DFT results

| crystal | case | theory | remark | result |
|---|---|---|---|---|
| bare Ti(0001) | surface Ti atom (bonded to 9 Ti, and to 2 Cl of the adsorbate; 0.1 Å above the adsorbate-free surface's top heavy atom; one of 2 alike) beside the adsorbed product of the step MoCl5 → MoCl4* + Cl*, coverage 0.84 per nm² | RPBE ΔSCF on r2SCAN+rVV10 geometries | its lab check passed, but had no case like this; the product may have lower forms | core-level Ti 2p3/2 binding energy (from the Fermi level, calibrated to one measured line) 453.85 eV; core-level Ti 2p3/2 binding-energy shift (relative to the substrate's own line) 0.12 eV |
| clean TiN(100) slab | surface Ti atom (bonded to 5 N, and to I of the adsorbate; 0.1 Å below the adsorbate-free surface's top heavy atom; one of 3 alike) beside reacted SiI4 (split into I3Si (on Ti) and I (on Ti)), adsorbed at a surface density of 0.86 × 10¹⁴ per cm² | RPBE ΔSCF on r2SCAN+rVV10 geometries | its lab check passed, but had no case like this; its calibration, in a metal, may not carry over; other products may be lower | core-level Ti 2p3/2 binding energy (from the Fermi level, calibrated to one measured line) 454.92 eV |
| pristine (001) facet of C54-type TiSi₂ | surface Ti atom (bonded to 8 Si, and to Br of the adsorbate; 0.1 Å above the adsorbate-free surface's top heavy atom; one of 2 alike) beside reacted SiBr4 (split into Br2Si (on Si and Ti) and 2 × Br (on Ti)), adsorbed at a surface density of 0.64 × 10¹⁴ per cm² | RPBE ΔSCF on r2SCAN+rVV10 geometries | its lab check passed, but had no case like this; the thin slab distorts; the surface is metastable, as it has a lower form; its calibration, in a metal, may not carry over; other products may be lower | core-level Ti 2p3/2 binding energy (from the Fermi level, calibrated to one measured line) 454.11 eV |
| hydroxylated anatase TiO2(001), with 4.7 terminal OH per nm² | surface Ti atom (bonded to 6 O; 1.5 Å below the adsorbate-free surface's top heavy atom; one of 2 alike) beside intact adsorbed HfBr4, coverage 0.78 per nm² | PBEsol ΔSCF on r2SCAN+rVV10 geometries | its lab check passed, but had no case like this; the real surface's full reconstruction is left out; its calibration, in a metal, may not carry over; less sure, as electrons probably drifted into a level that the hole pulls down; less sure for a transition metal in a compound | core-level Ti 2p3/2 binding energy (from the vacuum level of the adsorbate-free surface, calibrated to one measured line) 462.68 eV |